Calculations on PtCrO2 (R-3m) (on the lattice of PtCoO2) with PBEsol (remark: doubtful) yield a density of electronic states g(E) within roughly 0.2 eV on either side of the Fermi level of 0.235 states/eV per atom and an average vF of 4.466 10⁵ m/s.